amorphous Hf23.1Si15.4O30.8N30.8; r2SCAN+rVV10 (remark: a learned potential made the glass); density 7.28 g/cm³
amorphous Al33.5Zr5.4O61.1; r2SCAN+rVV10 (remark: a learned potential made the glass); density 3.647 g/cm³; Young's modulus 156.427 GPa; mean coordination of the cations 4.937; mean bond length 1.875 Å; formation energy -3.298 eV/atom
amorphous La24.7Y7.6Ba6.3Si6.3O30.9N24.3; r2SCAN+rVV10 (remark: a learned potential made the glass); density 5.570 g/cm³; Young's modulus 72.239 GPa; mean coordination of the cations 5.523; mean bond length 2.430 Å; formation energy -2.531 eV/atom
amorphous Ge3As4Se3; r2SCAN+rVV10 (remark: a learned potential made the glass); density 4.69 g/cm³